Computed values

Al2SnSi2 in Amm2, orthorhombic by DFT-r2SCAN → ΔEf 0.07 eV/atom
TiW2O7 in P-1, triclinic by r²SCAN+U+rVV10 → crystallographic density Dx 7.80 g/cm^3
Mg2MnSnO6 in R-3, rhombohedral by r²SCAN+U+rVV10 → crystallographic density Dx 5.07 g/cm^3, energy relative to the most stable decomposition products 39 meV atom⁻¹
NiBTe3 in I4/mmm by r²SCAN+rVV10 → crystallographic density Dx 6.25 g/cm^3, energy relative to the most stable decomposition products 364 meV atom⁻¹, cohesive energy per atom 3.53 eV/atom, density of states at the Fermi energy 0.58 per eV per atom
LiBiSe2 in P3m1, trigonal, (11-20) facet by r²SCAN+rVV10 → specific surface energy 0.51 J/m2
Cr2RuS5 in C2/c by r²SCAN+rVV10 → V/N 16.1 A^3/atom
MgTaN2 in P6_3/mmc, hexagonal by DFT-r2SCAN → crystallographic density Dx 9.34 g/cm^3, energy relative to the most stable decomposition products 67 meV atom⁻¹, cohesive energy per atom 6.11 eV/atom, density of states at the Fermi energy 0.32 per eV per atom
BeO in Pnma, orthorhombic by DFT-r2SCAN → bulk elastic modulus 166 GPa; vs expt.: BeO (P63mc): bulk modulus = 228 GPa
LaFe5P3 in Cmcm by DFT-PBEsol → bulk elastic modulus 191 GPa
La4Co3Ru in R-3m, rhombohedral by DFT-r2SCAN → V/N 27.1 A^3/atom
RuO(NO3)2 in P21/c by r²SCAN+rVV10 → magnetic moment per atom 0.00 μB per atom
Zr4C3 in C2/c, monoclinic, compare: mixture by BEEF-vdW against the same mixture relaxed again → E(compound) − E(competing-phase mixture) in BEEF-vdW -6 meV atom⁻¹
Na3Mn2P3 in P-1 by DFT-r2SCAN → ΔEf -0.65 eV/atom
Au4ZrO4 in Immm, orthorhombic by PET-MAD, harmonic, on a structure that the potential relaxed and DFT didn't → lowest Γ-point optical phonon frequency from a machine-learned potential (negative if imaginary) 56 1/cm, MLIP highest zone-center phonon frequency without the non-analytical correction 678 1/cm, lowest cell-doubling zone-boundary phonon frequency (MLIP, imaginary modes shown as negative) -26 1/cm, frequency of the most unstable phonon mode with a machine-learned interatomic potential (negative, or 0 if all modes are stable) -26 1/cm, highest phonon wavenumber calculated with a machine-learning force field 701 1/cm
Ni2InBi3 in Cmcm by r²SCAN+rVV10 → crystallographic density Dx 10.38 g/cm^3, cohesive energy per atom 3.44 eV/atom, density of states at the Fermi energy 0.40 per eV per atom
HgSe2S4 in C2, monoclinic by DFT-HSE06 → calculated Eg^dir 2.62 eV, calculated Eg (with SOC) 2.26 eV
MgIn2SnO6 in Pcca, orthorhombic by r²SCAN+rVV10 → ΔEf -2.14 eV/atom
MoO(OH) in Pmn2_1, orthorhombic by r²SCAN+U → energy lowering from the most stable collinear to a spiral spin structure 0.0 meV per magnetic atom, spin-spiral twist rate q 0 ° per nm, deviation from collinearity of the nearest mutually rotated spins in the spin spiral 0.00 degrees
TlFeO2 in P2_1, monoclinic by r²SCAN+U → maximum local magnetic moment 3.69 Bohr magnetons, μ_0M_s 0.00 T, energy change from FM to the most stable non-FM ordering -282 meV per magnetic atom
Fe5AgSe2 in P4/mmm, tetragonal by r²SCAN+rVV10 → crystallographic density Dx 6.21 g/cm^3, energy relative to the most stable decomposition products 271 meV atom⁻¹, cohesive energy per atom 4.07 eV/atom, density of states at the Fermi energy 0.78 per eV per atom
Na2TeO4 in Pbcn, orthorhombic by r²SCAN+rVV10 → magnetic moment per atom 0.00 μB per atom
CaHf(BH4)6 in Fm-3 by r²SCANh → first-stage gravimetric H2 release capacity 4.98 %
Ni9Se2S4 in P321, trigonal by DFT-r2SCAN → V/N 13.7 A^3/atom
Co6Ni5Zn in P4/mmm by DFT-PBEsol → ΔEf -0.04 eV/atom